Calculated properties

- a-InGaZnO<sub>4</sub> cooled at a rate of 3 × 10¹² K/s, Ga atom (neighbours O at 1.83, 1.91, 1.91, 1.99 and 2.13 Å; H at 2.13 Å; nearest metal Ga at 2.89 Å; 2.13 Å from the defect) at interstitial H (charge 0; as H on metal; nearest metals In at 2.0 Å, Ga at 2.1 Å, Ga at 2.7 Å, Ga at 2.7 Å and In at 2.8 Å): LAK on r2SCAN geometries (remark: a learned potential made the glass; the structure isn't a minimum in HSE06; this form is never the stable one in HSE06) l = 0 component of the spin population in the atom's PAW augmentation sphere -0.004 electrons, spin-up minus spin-down p occupancy of the atom's PAW sphere -0.005 electrons, d contribution to the atomic spin moment inside the PAW sphere 0.006 electrons